DFT results

1. Ba2Ni2Hg [Cmmm]: r²SCAN modulus of rigidity 15 GPa, elastic modulus (E) 37 GPa
2. LiMg6ScO8 [Fm-3m]: HSE06 calculated Eg 6.7 eV
3. Hf4ZrC4 (001) surface [I4/m]: RPBE DFT-RPBE CO adsorption energy -2.482 eV
4. LaZnC [C2/m]: r²SCAN crystal elongation from the Wulff construction 1.12, flatness of the minimum-surface-energy crystal shape 1.062, proportion of the equilibrium particle surface occupied by the dominant facet type 57 %, weighted surface energy γ̄ (Wulff shape) 0.82 J/m2, formation energy at a particle size of 5 nm -0.191 eV atom⁻¹, equilibrium morphology sphericity 0.87
5. H5BNCl [Cmc21]: r²SCAN+rVV10 ε_STH − ε_VBM 2.51 eV, stabilisation energy of the self-trapped hole relative to the delocalised hole 0.838 eV
6. Ti3P-type Nb3Si [P42/n]: r²SCAN+rVV10 enthalpy of formation -0.5 eV atom⁻¹
7. sulvanite Cu3NbTe4 [P-43m], gap: HSE06, wavelength: 589, thickness: 500: an independent-particle absorption spectrum (r²SCAN+rVV10, shifted to HSE06's gap) calculated energy of the absorption threshold above the fundamental gap 0.57 eV, refractive index n (λ = 589 nm) 4.12, double refraction for 589 nm light 0.000
8. Zr4Co4Ge7 [I4/mmm]: r²SCAN density ρ 8.11 g/cm³, signed distance to the hull of all other phases (positive above) -1 meV atom⁻¹, crystal binding energy relative to isolated atoms 5.15 eV atom⁻¹, N(EF) 0.44 per eV per atom
9. Na2HfTe3 (131) surface [C2/m]: r²SCAN+rVV10 surface energy per unit area 0.4 J/m2
10. Zn5Te4Se [P3m1], arsenic-on-selenium substitution: the study of a defect (r²SCAN+rVV10, against HSE06's band edges) defect formation enthalpy at mid-gap EF under the growth conditions most favourable to the defect 0.00 eV
11. NbReSi [P-62m]: r²SCAN net magnetic moment μ 0.0 μB per atom
12. Ba3Pt4Sb4 [Immm], (013) surface: r²SCAN+rVV10 surface energy per unit area 0.8 J/m2
13. Y2GaCrO6 [P21/c], neutral Ga vacancy, Ga-rich: r²SCAN E_f 5.4 eV
14. MgCdSi2P4 (110) surface [I-4]: r²SCAN+rVV10 electron affinity at the semilocal level 4.04 eV, depth of the valence band maximum below the vacuum level in semilocal DFT 5.70 eV
15. TiSn9O20 (10-1) surface [C2/m]: r²SCAN ionization potential (IP) 7.7 eV
16. PbCu16Cd7Si8S32 [Cm]: HSE06 net magnetic moment μ 0.0 μB per atom